Calculations on La2Hf2O7 (space group C2/m) with r²SCAN+D3(BJ)-ATM yield an electron band mass of 0.52 m_0.

With r2SCAN, we obtain for Ga2AlPAs2 (space group Cm) (remark: doubtful) an electron band mass of 0.23 m_0.

Calculations on TiIrBi (space group F-43m) with PBEsol (remark: doubtful: two programs disagree under PBEsol) yield an electron band mass of 0.20 m_0.

With rVV10, we obtain for NaSnCl3 (space group Cmc21) an electron band mass of 0.77 m_0.

Calculations on ordered Mg0.2Zn0.4Hg0.4Te (space group Imm2) with PBEsol yield an electron band mass of 0.04 m_0.

Calculations on Mg4CdZnO6 (space group C2/m) with r2SCAN yield an electron band mass of 0.33 m_0.

With r2SCAN, we obtain for ordered In0.2Ga0.8N (space group Imm2) an electron band mass of 0.14 m_0.

With PBEsol, we obtain for LaAuOS (space group Cmme) an electron band mass of 0.30 m_0.

Calculations on ordered Mg0.6Hg0.4S0.2Se0.8 (space group R3m) with r2SCAN yield an electron band mass of 0.10 m_0.

With TPSS, we obtain for Sc2In2GaN5 (space group R-3m) an electron band mass of 0.19 m_0.

With rVV10, we obtain for NbIO4F2 (space group P1) (remark: doubtful) an electron band mass of 1.05 m_0.

Calculations on InB3N3P (space group R3m) with PBEsol (remark: doubtful: the gap is so narrow that the bands may be inverted) yield an electron band mass of 0.43 m_0.

With LDA, we obtain for MgPb3Sn2Te6 (space group C2/m) an electron band mass of 0.18 m_0.

With r2SCAN, we obtain for Zn3AsI3 (space group Pm) an electron band mass of 0.17 m_0.

With PBEsol, we obtain for SrPbMgO2ICl (space group Cm) an electron band mass of 0.67 m_0.

Calculations on SrInGeH (space group P3m1) with PBEsol yield an electron band mass of 0.24 m_0.